DFT results

When aluminum substituting for nickel at the Σ5 (210)[001] symmetric tilt grain boundary in fluorite NiSi2 (one solute atom per 1.30 nm²) is calculated with RPBE (remark: not checked against measurements), the segregation energy from a substitutional site in bulk NiSi2 (negative if bound) (most stable site) is -1.59 eV.